formula & space group & case & method & remark & result \\
\hline
exit-channel complex of the gas-phase TaI$_{5}$ + Al(CH$_{3}$)$_{3}$ → Ta(CH$_{3}$)I$_{4}$ + Al(CH$_{3}$)$_{2}$I ligand exchange & - & multiplicity: singlet & ωB97X-D3(BJ) & - & Ta-I distance (bond that the reaction breaks) 2.88 Å; Ta-I Mayer bond order (bond that the reaction breaks) 0.72; Al-C distance (bond that the reaction breaks) 3.93 Å; Al-C Mayer bond order (bond that the reaction breaks) 0.00; Ta-C distance (bond that the reaction forms) 2.17 Å; Ta-C Mayer bond order (bond that the reaction forms) 1.14 \\
SiO$_{2}$ on (001) silicon (model 2) & - & Si dangling bond (backed by three Si, a centre of the Pb family) near the interface, 1.2 Å into the Si from interface 2, total charge 0, reaction: Si-H + H′2 → Si-H′ + HH′ & hybrid DFT (HSE06) & one path at one site in one model; this method missed its lab check & energy of the transition state relative to the neutral passivated site alone and H2 in the gas 2.88 eV; energy of the final state relative to the neutral passivated site alone and H2 in the gas 0.36 eV \\
ZrO$_{2}$ with the monoclinic P21/c crystal structure & - & epitaxially strained to the (111) plane of the polar phase at 0% biaxial strain, in its own lowest-energy orientation & DFT (r2SCAN) & not checked against measurements; the monoclinic phase is strongly distorted & shortest edge of the pseudocubic cell 5.105 Å; middle edge of the pseudocubic cell 5.205 Å; longest edge of the pseudocubic cell 5.430 Å \\
rocksalt-structured AlN with substitutional B at a cation fraction of 12.5% & - & cell and ions relaxed to zero stress, single Al$_{42}$B$_{6}$N$_{48}$ SQS cell & r2SCAN+rVV10 & - & mean Bader charge of Al 2.54 e; mean Bader charge of B 2.26 e; mean Bader charge of N -2.51 e \\
amorphous silicon oxycarbide with 9% C and no H (modelled as Si42C10O64) & - & one CH4 molecule, at one cell's bottleneck, in a ring of 10 Si, 1 C and 9 O atoms, centred 2.34 Å from the nearest atom of the undisturbed glass, closest contact H to O 2.04 Å & transition-state theory on r2SCAN+rVV10 & not checked against measurements; the glass is a bond-switching model; uncertain by an order of magnitude or more; a real film may be far more permeable & log10 of the permeability in mol/(m s Pa) (that cell's, dilute gas, 200 °C) -29.2; log10 of the permeability in mol/(m s Pa) (that cell's, dilute gas, 400 °C) -25.1; log10 of the permeability in mol/(m s Pa) (that cell's, dilute gas, 900 °C) -20.7 \\
Mg_Zn substitutional defect at the 180° DW on (21$\bar{3}$0) in wz-ZnO & - & array of kinks spaced 2.5 cells apart on an IDB*, wall moves as the kinks move, defect of charge 0, wall area 89 Å²/defect & LDA on r2SCAN+rVV10 geometries & not checked against measurements & binding energy to the wall (positive if they attract) 0.013 eV; size of its energy difference between the two domains 0.001 eV \\
a-SiO$_{2}$ (4.1 OH/nm²) & - & reaction O-[C8H11O2Si]* + MoO2Cl2 → O-MoOCl2(O[C8H11O2Si])* at a full inhibitor layer of trimethoxy(phenyl)silane (bound by SiPh(OMe)3 + H* → SiC8H11O2* + CH4O; 2.1 per nm²), in-plane cell area 1.45 nm², pressure of the gas 10 Pa & transition-state theory on r2SCAN+rVV10 & not checked against measurements; one patch of a glass that a learned potential made; the slab has a lower form; with estimated vibrations & log10 of the prefactor of the reaction from the adsorbed state in s⁻¹ (400 °C) 13.2; log10 of the rate constant of the reaction from the adsorbed state in s⁻¹ (400 °C) 2.5 \\
anatase TiO2 & I41/amd & Mg migration by the interstitial mechanism, path: the lowest for long-range travel, charge +2 & DFT (r2SCAN) & not checked against measurements & migration barrier at a hydrostatic volume change of -1.5% 0.671 eV; migration barrier at a hydrostatic volume change of +1.5% 0.601 eV; migration barrier at -2% biaxial strain in the (001) plane 0.506 eV; migration barrier at +2% biaxial strain in the (001) plane 0.777 eV; migration barrier at -1% strain under uniaxial stress along [100] in the most favourable orientation 0.569 eV; migration barrier at +1% strain under uniaxial stress along [100] in the most favourable orientation 0.628 eV \\
carbon substituted for silicon at the coincidence interface between silicon-terminated CoSi$_{2}$(111) and ruthenium (0001) & - & lowest-energy site, 1 solute atom per 0.86 nm², 7:13 coincidence of surface unit cells, 5.2° in-plane rotation, Ru strained by 2% and 2% & DFT (r2SCAN) & an idealized interface, with no sites tried inside the Ru & shortest C-Co distance from the solute 1.92 Å; shortest C-Ru distance from the solute 1.95 Å; shortest C-Si distance from the solute 2.48 Å; Bader charge of the C solute -0.85 e; Voronoi volume of the C solute 9.8 Å³ \\
loss of the N(CH₃)₂ ligand from Al(N(CH₃)₂)Cl₂* to form AlCl₂* and N(CH₃)₂* on the Al-terminated (100) surface of RuAl & - & - & harmonic transition-state theory on r2SCAN+rVV10//rev-vdW-DF2 & the same calculation in rev-vdW-DF2 missed its lab check on barriers & log10 of the forward rate constant in s⁻¹ (200 °C) -1.7; log10 of the forward rate constant in s⁻¹ (300 °C) 1.0; log10 of the forward rate constant in s⁻¹ (400 °C) 2.9; log10 of the backward rate constant in s⁻¹ (300 °C, per site at unit coverages) 11.9; log10 of the reaction probability per collision from the gas (300 °C) 0.0 \\
a single Cu adatom at a B step (with a triangular microfacet), with Ta in every second site of its edge, of Cu(111) & - & - & DFT-PBEsol & the same calculation in r2SCAN+rVV10 missed its lab check on metal adatoms; the adatom is metastable, as it's lower once it enters or rearranges the surface; the added element's arrangement is assumed & adsorption energy at the step's foot, from the free atom (negative if bound) -3.997 eV \\
clean β-Si$_{3}$N$_{4}$(0001) slab & - & surface N atom (bonded to 3 Si, and to Zn of the adsorbate; 1.7 Å below the adsorbate-free surface's top heavy atom) beside reacted ZnEt2 (split into C2H5Zn (on N and Si) and C2H5 (on Si)), coverage 0.67 × 10¹⁴ cm⁻² & PBEsol ΔSCF on r2SCAN+rVV10 geometries & its lab check passed, but had no case like this; the surface is metastable, as it has a lower form; other products may be lower & core-level N 1s binding energy (from the vacuum level of the adsorbate-free surface, calibrated to one measured line) 402.95 eV; core-level N 1s binding-energy shift (relative to the substrate's own line) 0.14 eV \\
6-atom W cluster on the bare ZrN(100) surface & - & lowest-energy flat-lying configuration & r2SCAN+rVV10 & - & shortest W-W distance within the cluster 2.44 Å; shortest distance to a surface N atom 2.02 Å; net Bader charge on the cluster -0.34 e; net Hirshfeld spin moment on the cluster 3.4 μB; adhesion energy against the free cluster frozen in this shape (positive if bound) 17.84 eV \\
polar o-phase (Pca21) HfO$_{2}$ (001) film with 6 layers of metal ions and vacuum on both sides & - & P along [001], 1×2 supercell, 2 each of OH⁻ on the (+) polar surface and H⁺ on the (−) polar surface, Hf-site doping with 1 Be plus 1 O vacancy per 52 Å² supercell, Be in cation layer 1 counted from the (+) surface & one-shot HSE06 on r2SCAN+rVV10 orbitals and geometries & not checked against measurements; includes a lasting rearrangement of the host; sensitive to the arrangement of H; the k-mesh can miss a band edge & ionisation energy (polarization's positive face) 7.62 eV; ionisation energy (polarization's negative face) 6.32 eV; electron affinity (polarization's positive face) 2.62 eV; electron affinity (polarization's negative face) 1.32 eV; calculated band gap (counting any surface states) 5.00 eV \\
wurtzite BeO & P63mc & P migration by the interstitial mechanism, path: the lowest for long-range travel, charge -1 & hybrid DFT (HSE06) & a rival form or path lies close; not checked against measurements & lowest principal value of the saddle's elastic dipole less the ground state's orientation average (positive if it expands the crystal) -10.8 eV; middle principal value of the saddle's elastic dipole less the ground state's orientation average (positive if it expands the crystal) 1.8 eV; highest principal value of the saddle's elastic dipole less the ground state's orientation average (positive if it expands the crystal) 12.8 eV \\
P42/mnm SnO$_{2}$ containing 5.7×10²⁰ W atoms/cm³ in place of 2.08% of the Sn atoms & - & neutral dopants in a periodic supercell, undoped r2SCAN lattice parameters, without SOC & DFT (r2SCAN) & not checked against measurements & calculated mean energy of the majority-spin W d level in the gap (above the valence band edge) 1.52 eV; calculated bottom of the majority-spin W d level in the gap (above the valence band edge) 1.52 eV; calculated top of the majority-spin W d level in the gap (above the valence band edge) 1.53 eV; filling of the majority-spin W d level in the gap 100 %; share on W of the majority-spin W d level in the gap 70 % \\
gallium nitride & - & calcium-for-gallium substitution, ground-state structure at each charge state q & DD-r2SCAN & not checked against measurements & lowest principal value of the elastic dipole (positive if it expands the crystal) (charge -1, Fermi level at the valence band top) 13.9 eV; middle principal value of the elastic dipole (positive if it expands the crystal) (charge -1, Fermi level at the valence band top) 14.9 eV; highest principal value of the elastic dipole (positive if it expands the crystal) (charge -1, Fermi level at the valence band top) 14.9 eV \\
isolated neutral Ar–La diatomic system & - & b = 0 trajectory on the lowest electronic state found, as a function of relative translational energy & scalar-relativistic MP2 & not checked against measurements; less sure, as one determinant describes the pair poorly & distance of closest approach (at 3 eV) 2.198 Å \\
gas-phase dissociative ionization e⁻ + IrCp(CO)(NH3) → Ir(CO)(NH3)⁺ + Cp + 2 e⁻ & - & - & ωB97M-V//ωB97X-D3(BJ) & not checked against measurements & thermochemical threshold energy at 0 K 10.29 eV \\
Rh(211) with adsorbed CCHCHCHCCHCH$_{2}$CO & - & - & rev-vdW-DF2 & - & net Bader charge on the adsorbate -0.97 e; work function change on adsorption (one adsorbate per 1.07 nm²) -0.60 eV; highest harmonic wavenumber of the adsorbate 3047 cm-1 \\
polar orthorhombic (Pca21) ZrO2 with La on 12.5% of the cation sites and Nb on 12.5% of the cation sites & - & stress-free, one quasi-random Zr24La4Nb4O64 cell, single domain, axis 1 the long one and 3 along the polarization as counted from fluorite & DFT (LDA) & not checked against measurements & elastic constant C44 65 GPa; elastic constant C55 55 GPa; elastic constant C66 92 GPa \\
Ir(111) with 3.9 Cl per nm² on its terrace & - & etch step *IrCl3 + *Cl → IrCl4(g) (the Ir is an adatom, and takes Cl from the terrace), 1.02 nm² cell & RPBE//r2SCAN+rVV10 & not checked against measurements & activation barrier 0.49 eV; reverse barrier (from the adsorbed products) 0.06 eV \\
freestanding (11$\bar{2}$0)-oriented film of wurtzite AlN (P63mc, 10 cation layers thick) & - & 4 H$_{2}$O adsorbed on each surface per 27 Å² cell & r2SCAN+rVV10 & not checked against measurements; some molecules are loosely bound and turn easily; sensitive to the arrangement of H; the k-mesh can miss a band edge & ionisation energy (mean of both faces) 6.83 eV; electron affinity (mean of both faces) 2.13 eV; calculated band gap (counting any surface states) 4.71 eV \\
an O vacancy near the interface of amorphous SiO2 on amorphous InGaZnO4 (model 2) & - & 1.7 Å into the amorphous SiO2 from interface 1, at a site bonded to 2 Si & HISS & one site in one model; shallow levels aren't counted; includes a wider rearrangement of the stack & stable charge with the Fermi level at the VBM of amorphous InGaZnO4 2 e; stable charge with the Fermi level at the CBM of amorphous InGaZnO4 0.00 e \\